Calculated properties

zinc-blende CdTe [F-43m], Cl on Te's site, charge +1, atom: Cd with 3 Te at 2.80 Å and 1 Cl at 2.95 Å, 3.0 Å from the defect by r2SCAN ΔSCF (remark: such values missed their lab check, which had only other elements) -> core-level Cd 3d binding-energy shift (relative to the perfect crystal) 0.58 eV, initial-state part of the Cd 3d shift (relative to the perfect crystal) 0.47 eV, final-state (screening) part of the Cd 3d shift (relative to the perfect crystal) 0.11 eV
cubic indium phosphide [F-43m, #216], tin replacing indium complexed with cadmium replacing indium, charge 0, atom: Cd with 4 P at 2.54 to 2.58 Å, part of the defect by PBEsol ΔSCF on r2SCAN geometries (remark: such values missed their lab check, which had only other elements; one k-point can split like atoms by about 0.3 eV) -> core-level Cd 3d binding-energy shift (relative to Cd on In's site at charge -1) 0.28 eV
hexagonal gallium nitride, cadmium replacing gallium complexed with boron replacing gallium, charge -1, atom: Cd with 4 N at 2.19 to 2.21 Å, part of the defect by r2SCAN ΔSCF (remark: such values missed their lab check, which had only other elements) -> core-level Cd 3d binding-energy shift (relative to Cd on Ga's site at charge -1) 0.09 eV, initial-state part of the Cd 3d shift (relative to Cd on Ga's site at charge -1) 0.10 eV, final-state (screening) part of the Cd 3d shift (relative to Cd on Ga's site at charge -1) -0.01 eV